First-principles data

the transition state of the gas-phase addition WO2Cl2 + HCHO → W(HCOO)(OH)Cl2, singlet path, step 1 of 2; ωB97X-D3(BJ); Mayer bond order (MBO) of the additional O–C bond linking the reactants 0.32; net charge of the first reactant fragment from Hirshfeld population analysis -0.11 e